Computed values

[rSCAN] Ga2Al2AsP3 (space group Fmm2), uniaxial [010] strain of -1%: calculated direct gap Eg,dir = 1.934 eV
[DFT-PBEsol] indium silver oxide (InAg3O2) (space group Cmce), ε_biax = -1.5% in the (100) plane: calculated band-gap energy = 0.00 eV
[DFT (LDA)] CuInSe2 (space group P3m1): lowest optical-branch frequency at the BZ center (negative for an imaginary mode) = 28.17 cm⁻¹
[PBE+SOC] rocksalt hafnium nitride (space group Fm-3m): electronic DOS in a window of about ±0.2 eV centered on the Fermi energy = 0.299 states/eV per atom, ⟨vF⟩ = 10.76 10⁵ m/s
[PBE+D3(BJ)] tin zirconium sulfide (SnZrS4) (space group P-3m1): reciprocal of the direction-averaged inverse hole effective mass = 0.690 m₀
[DFT-PBEsol] strontium lead titanium oxide (SrPbTi2O6) (space group P4mm): lowest optical-branch frequency at the BZ center (negative for an imaginary mode) = 18.74 cm⁻¹, mean electronic dielectric constant ε∞ = 6.814, direction-averaged n(0) = 2.610, refractive index difference ne − no = -0.120 [experiment: Pb0.5Sr0.5TiO3 (alloy): refractive index 2.27 (film, at 532 nm)]
[MACE-MPA-0 (machine-learned potential)] Pd2CoNi (space group P3m1): bulk modulus B0 = 165 GPa
[PET-OMAD-S (machine-learned potential)] Mg-Zn compound Mg2Zn (space group I4/mmm): heat of formation = -0.04 eV/atom
[PET-MAD-S 1.6 (machine-learned potential)] SrGa2 (space group P6/mmm), -3% uniaxial strain along [1-100] (remark: without LO-TO splitting): highest-frequency Γ mode without LO–TO splitting = 244 cm⁻¹
[PBE0] Gd2O3 (gadolinia) (space group P-3m1), constrained to the La2O3 lattice: calculated band-gap energy = 5.63 eV [experiment: unstrained Gd2O3 (bixbyite, Ia-3): band gap 5.3 eV]
[SevenNet-0 (machine-learned potential)] lanthanum bismuth aluminum oxide (LaBiAl2O6) (space group P4/mmm): elastic stiffness constant C44 = 121.5 GPa, νH = 0.269, longitudinal wave velocity of the polycrystalline aggregate = 6.725 km/s, transverse elastic wave velocity in the polycrystal = 3.783 km/s, θD^el = 564.4 K
[DFT-PBEsol] Fe-Co-Pt-Ir compound Fe2CoPt2Ir3 (space group Pmm2), ε_biax = -3% in the (010) plane: magnetization M = 0.89 μB/atom
[DFT (LDA)] Sr2HfRuO6 (space group I4/m) (remark: doubtful: it includes the strain energy of another functional's geometry): heat of formation = -3.10 eV/atom
[DFT-PBE] GeSi2C3 (space group P63mc): low-frequency dielectric constant = 10.7
[PET-MAD-S 1.6 (machine-learned potential)] Nb2Si3C5 (space group R3m), at 6 GPa: mean atomic volume = 11.5 Å3/atom
[DFT-PBEsol] HfZr2N3 (space group P63/mmc): heat of formation = -1.93 eV/atom
[DFT-PBE] MnGa2Se4 (manganese gallium selenide) (space group I-42m): magnetization M = 0.00 μB/atom
[DFT-PBE] Pt3Zn3Sn2 (space group Pmm2), -2% biaxial strain in the (010) plane (remark: doubtful): strain energy per atom = 6.740 meV atom⁻¹
[DFT-PBEsol] scandium lutetium oxide (ScLuO3) (space group P2_1/m): electron band mass = 1.16 m₀
[DFT-PBE] Sn2GeSi (space group Pm), uniaxial [001] strain of -2%: lattice parameter along the a axis = 7.530 Å, b lattice parameter = 4.339 Å, c-axis lattice parameter = 13.89 Å, ρ = 4.948 g cm⁻³, average nearest-neighbour interatomic distance = 2.551 Å, d_min(Ge–first shell) = 2.462 Å
[DFT-PBE] La3FeO6 (space group P3m1): magnetization M = 0.50 μB/atom
[DFT (r2SCAN)] TaNb3As2P2 (space group Cm), -2% biaxial strain in the (001) plane: mean atomic volume = 16.3 Å3/atom
[MACE-MPA-0+D3(BJ) (machine-learned potential)] Al4P2AsSb (space group R3m): lowest optical-branch frequency at the BZ center (negative for an imaginary mode) = 53.98 cm⁻¹
[PET-OMat-S (machine-learned potential)] strontium titanium molybdenum oxide (Sr3TiMoO7) (space group I4mm): mean atomic volume = 13.8 Å3/atom